WC gives triclinic HfZrMo₂O₁₀ in P1̄, #2 (remark: doubtful: it includes the strain energy of another functional's geometry) a ZrMoO₅–HfMoO₅ mixing energy (C2/c endmembers as reference) of -0.237 meV atom⁻¹.